Q: What does r2SCAN+rVV10 give for orthorhombic MnEuBaS₃ in Cmcm, No. 63?
A: The partial DOS of Ba 5d states at E_F per eV and Ba atom is 0.018, the partial DOS of Eu 5d states at E_F per eV and Eu atom is 0.045, the partial DOS of Eu 4f states at E_F per eV and Eu atom is 1.27, the partial DOS of Mn 3d states at E_F per eV and Mn atom is 0.057 and the partial DOS of S 3p states at E_F per eV and S atom is 0.009.

Q: What does r²SCAN give for tetragonal PtNi₂Mn in P4/mmm, No. 123?
A: The partial DOS of Mn 3d states at E_F per eV and Mn atom is 0.27, the partial DOS of Ni 3d states at E_F per eV and Ni atom is 0.48 and the partial DOS of Pt 5d states at E_F per eV and Pt atom is 0.28.

Task: estimate the r²SCAN result for orthorhombic PdRh₅Mg₆ in Cmmm, No. 65.
Answer: partial DOS of Rh 4d states at E_F per eV and Rh atom 0.65 and partial DOS of Pd 4d states at E_F per eV and Pd atom 0.23

Q: What does r²SCAN give for orthorhombic Au₅PtSc₆ in Immm, No. 71?
A: The partial DOS of Sc 3d states at E_F per eV and Sc atom is 0.71, the partial DOS of Pt 5d states at E_F per eV and Pt atom is 0.19 and the partial DOS of Au 5d states at E_F per eV and Au atom is 0.094.

Task: estimate the r²SCAN result for orthorhombic AlPt₂Sr₂ in Fdd2, No. 43.
Answer: partial DOS of Sr 4d states at E_F per eV and Sr atom 0.34, partial DOS of Pt 5d states at E_F per eV and Pt atom 0.19 and partial DOS of Al 3p states at E_F per eV and Al atom 0.83

Q: What does r²SCAN give for hexagonal Ga₃Zn₃Ag in P6₃/m, No. 176?
A: The partial DOS of Ag 4d states at E_F per eV and Ag atom is 0.059, the partial DOS of Zn 3d states at E_F per eV and Zn atom is 0.007, the partial DOS of Ga 4s states at E_F per eV and Ga atom is 0.14 and the partial DOS of Ga 4p states at E_F per eV and Ga atom is 0.31.

Task: estimate the r2SCAN+rVV10 result for Ta2CSeS in P3m1.
Answer: partial DOS of Ta 5d states at E_F per eV and Ta atom 0.29, partial DOS of C 2p states at E_F per eV and C atom 0.065, partial DOS of Se 4p states at E_F per eV and Se atom 0.17 and partial DOS of S 3p states at E_F per eV and S atom 0.11

Q: What does r²SCAN give for tetragonal Sc₂La₂CSb₂ in I4/mmm, No. 139?
A: The partial DOS of La 5d states at E_F per eV and La atom is 1.16, the partial DOS of La 4f states at E_F per eV and La atom is 0.092, the partial DOS of Sc 3d states at E_F per eV and Sc atom is 0.70, the partial DOS of C 2p states at E_F per eV and C atom is 0.081, the partial DOS of Sb 5s states at E_F per eV and Sb atom is 0.005 and the partial DOS of Sb 5p states at E_F per eV and Sb atom is 0.082.